DFT results

r²SCAN on r²SCAN+rVV10 geometries run on a-SiO2 (4.1 Si-CH3/nm²), C atom (in a molecule with no bond to the surface; bonded to 2 H and 2 C) of intact adsorbed (3-aminopropyl)triethoxysilane, coverage 0.69 per nm² (remark: one small patch, and a learned potential made the glass) finished: Bader charge on C in the ground state = 0.05 e, net Bader charge of the core-ionized carbon atom, core-hole charge included = -1.05 e, change in adsorbate Bader electron population from the ground state to the core-hole state (overestimates electron transfer) = 0.06